{"compound": "β-Si3N4(0001) with 6.0 Si-H and 6.0 NH per nm²", "system": "etch step (*N)2(*NH)SiH + HCl(g) → (*N)(*NH)SiHCl + *NH (HCl breaking the Si-N back bond (to *N)), 1.50 nm² cell", "method": "r2SCAN+rVV10", "Si-Cl distance at the transition state (a bond that the reaction forms) [Å]": 2.22, "N-H distance at the transition state (a bond that the reaction forms) [Å]": 1.02, "scissile Cl–H bond length in the transition structure [angstrom]": 3.77, "scissile Si–N bond length in the transition structure [angstrom]": 2.50}